Calculated properties

r2SCAN+rVV10 run on La3AuN (Cmcm) finished: Bader partial charge averaged over La sites = 1.21 e, Bader partial charge averaged over Au sites = -1.82 e, Bader partial charge averaged over N sites = -1.82 e
r2SCAN run on Mg2Ag3Au2 (C2/m, No. 12) finished: principal EFG component V_zz at the Mg site = 0.44 ×10²¹ V/m², EFG asymmetry parameter η at the Mg site = 0.55, Mg quadrupolar coupling magnitude = 2.11 MHz, highest-frequency Mg NQR line = 0.602 MHz
r2SCAN run on NbVMn2 (P4/mmm, No. 123) finished: optical absorption per unit volume of a small spherical particle in water between 400 and 700 nm = 10 μm²/μm³, optical absorption per unit volume of a small spherical particle in water between 700 and 1350 nm = 6.5 μm²/μm³
r2SCAN run on Ca2Pd7 (R-3m, No. 166) finished: Ca-3d N(E_F) per eV per Ca atom = 0.11, Pd-4d N(E_F) per eV per Pd atom = 0.85
r2SCAN run on LaAu3Al2 (Cmcm, No. 63) finished: plasma energy ħω_p = 3.36 eV, rms Fermi velocity ⟨v_F²⟩^(1/2) = 4.51 ×10⁵ m/s, ρ·λ = 21.8 ×10⁻¹⁶ Ω m², lowest Drude plasma frequency = 2.97 eV, maximum plasma energy ħω_p = 3.58 eV, best-axis ρλ = 18.8 ×10⁻¹⁶ Ω m²
r2SCAN run on CaLaSn4 (Cmcm, No. 63) finished: plasma energy ħω_p = 3.22 eV, rms Fermi velocity ⟨v_F²⟩^(1/2) = 4.81 ×10⁵ m/s, ρ·λ = 24.6 ×10⁻¹⁶ Ω m², lowest Drude plasma frequency = 2.55 eV, maximum plasma energy ħω_p = 3.81 eV, best-axis ρλ = 18.1 ×10⁻¹⁶ Ω m²
r2SCAN run on ScTa3Mn8 (Cm) finished: mean atomic volume = 14.7 Å³/atom
r2SCAN run on Hf6ZnGa2 (P-62m) finished: Fermi-level DOS including spin-orbit effects = 0.78 per eV per atom
r2SCAN run on LaCu6Ge2 (P4/mmm, No. 123) finished: Ge quadrupolar coupling magnitude = 45.4 MHz, highest-frequency Ge NQR line = 7.57 MHz
r2SCAN run on CuMg7O8 (P4/mmm, No. 123) finished: shear modulus μ = 123 GPa, E-modulus = 297 GPa, Poisson's ratio = 0.21, density ρ = 4.04 g/cm^3, incompressibility K = 171 GPa, elastic anisotropy index Aᵁ = 0.19
r2SCAN run on LaGdHf2O7 (Imma) finished: ΔE_hull = 1 meV per atom, cohesive energy of the solid = 7.51 eV atom⁻¹, density ρ = 8.40 g/cm^3, formation enthalpy with spin-orbit coupling = -3.819 eV atom⁻¹
r2SCAN run on V2Fe3Si (P63/mmc, No. 194) finished: ε″ (interband, 3 eV) = 22, ε″ (interband, 5 eV) = 7.3
r2SCAN run on PbEr2S4 (Pnma, No. 62) finished: ΔE(VB1–VB2) = 0.00 eV
r2SCAN+rVV10 run on Cs6PaO6 (R-3, No. 148) finished: density of states at the Fermi level = 0.54 per eV per atom
r2SCAN run on Rh4Sn3Sb (Pm) finished: unscreened intraband plasma energy = 4.49 eV, minimum principal-axis bare plasma energy ħω_p,min = 2.81 eV, first (lowest) plasmon energy = 16.49 eV, solar-weighted absorptance of an optically thick sample = 46 %, visible light transmission (VLT) through a 10 nm film = 28 %, width of the energy range where the principal components of Re ε differ in sign = 0.00 eV
r2SCAN run on Sr3Hf2TiO9 (P-3m1, No. 164) finished: K/μ = 1.76, compressional wave velocity = 6.81 km s⁻¹, transverse speed of sound = 3.87 km s⁻¹, Debye velocity = 4.30 km s⁻¹, Θ_D = 541 K, minimal lattice thermal conductivity (k_min) = 1.4 W/(m K)
r2SCAN+rVV10 run on NaMg2InSe4 (I-42m) finished: Mg–Se nearest-neighbor distance = 2.58 Å, In–Se nearest-neighbor distance = 2.59 Å, Na–Se nearest-neighbor distance = 2.79 Å
r2SCAN run on SrCu2BS4 (I-42m) finished: site-resolved magnetic moment (Cu) = 0.10 Bohr magnetons
r2SCAN run on Ti4Mn2Ge5 (Ibam) finished: E_f = -0.54 eV atom⁻¹
r2SCAN run on Li2CuSn2 (I41/amd) finished: density of states at the Fermi level = 0.26 per eV per atom
r2SCAN shifted to the HSE06 gap run on AcZnIO6 (P312, No. 149) finished: ordinary refractive index at 589 nm = 1.88, index of refraction for c-polarized light (589 nm) = 1.87
r2SCAN+rVV10 run on Rb2Mg3I8 (C2/m, No. 12) finished: E_f = -1.34 eV atom⁻¹
r2SCAN+rVV10 run on BaAu2BiSb (P4/nmm, No. 129) finished: mean atomic volume = 27.4 Å³/atom
r2SCAN run on Nb3Ge2 (P4/mbm) finished: optical absorption per unit volume of a small spherical particle in water between 400 and 700 nm = 14 μm²/μm³, optical absorption per unit volume of a small spherical particle in water between 700 and 1350 nm = 4.7 μm²/μm³
r2SCAN run on MoMnRh6 (P4/mmm, No. 123) finished: highest spin moment in any atom-centred sphere = 3.87 Bohr magnetons
r2SCAN run on VCrNi14 (P4/mmm, No. 123) finished: net magnetization = 0.51 Bohr magnetons per atom
r2SCAN run on Ca3AuZn3 (C2/m, No. 12) finished: Bader volume averaged over Ca sites = 16.0 Å³, Bader volume averaged over Au sites = 31.8 Å³, Bader volume averaged over Zn sites = 29.5 Å³
r2SCAN run on LuAlO3 (lutetium orthoaluminate) (R-3c, No. 167) finished: principal EFG component V_zz at the Lu site = 26.9 ×10²¹ V/m², EFG asymmetry parameter η at the Lu site = 0.00, Lu quadrupolar coupling magnitude = 2271 MHz, highest-frequency Lu NQR line = 487 MHz, principal EFG component V_zz at the Al site = 0.41 ×10²¹ V/m², EFG asymmetry parameter η at the Al site = 0.00
r2SCAN+rVV10 run on TlCl (thallium monochloride) (Cmcm, No. 63) finished: bandgap pressure coefficient α_P = -159 meV/GPa, calculated volume deformation potential of the band gap a_V = 3.77 eV, calculated hydrostatic deformation potential of the lowest direct gap (dE/d ln V) = 2.32 eV, incompressibility K = 23.7 GPa [experiment: TlCl (cubic, Pm-3m): bulk modulus 23.56 GPa]
r2SCAN run on RaSrF4 (I41/amd, No. 141) finished: electron effective mass m* = 0.48 m_e
r2SCAN run on Ti4PdAl (P4/mmm, No. 123) finished: ε″ (interband, 0.5 eV) = 39, ε″ (interband, 0.75 eV) = 32, ε″ (interband, 1 eV) = 38, ε″ (interband, 1.25 eV) = 36, ε″ (interband, 1.5 eV) = 40, ε″ (interband, 2 eV) = 26
r2SCAN run on Y5MgCu4 (P4/mmm, No. 123) finished: Y-4d N(E_F) per eV per Y atom = 0.88, Cu-3d N(E_F) per eV per Cu atom = 0.10